Calculated properties

At the PBEsol on rescaled r2SCAN geometries level, a free-standing (110) slab, 1.36 nm thick, of WSi$_2$ (space group I4/mmm) ([1$\bar{1}$0] transport, 6 ML slab, 300 K) (remark: not checked against measurements) shows a width-normalized ballistic conductance of 8.85 G₀/nm, a ballistic conductance per unit cross-sectional area of 0.503 ×10¹⁵ S/m², a ballistic conductance per unit area relative to bulk of 3.66 and a σ/σ$_{bulk}$ (same constant τ) of 1.83.
At the r2SCAN level, a free-standing (111) slab, 1.42 nm thick, of ScAl$_3$ (space group Pm$\bar{3}$m) ([1$\bar{2}$1] transport, 6 ML slab, 300 K) (remark: not checked against measurements) shows a ballistic conductance per unit width at E − E$_F$ = -0.2 eV of 8.65 G₀/nm, a ballistic conductance per unit width at E − E$_F$ = -0.1 eV of 6.95 G₀/nm, a ballistic conductance per unit width at E − E$_F$ = +0.1 eV of 7.05 G₀/nm and a ballistic conductance per unit width at E − E$_F$ = +0.2 eV of 6.61 G₀/nm.